B1 Ba2 P1 Pt6 (space group R-3m) was studied in r2SCAN, where its calculated band gap equals 0.00 eV.